Q: What does r²SCAN+rVV10//rev-vdW-DF2 give for CH3CH2CH2 adsorbed on the Mo (110) facet (remark: the same calculation in rev-vdW-DF2 missed its lab check)?
A: The formation energy (reference species: CH4(g), H2(g)) is 0.94 eV.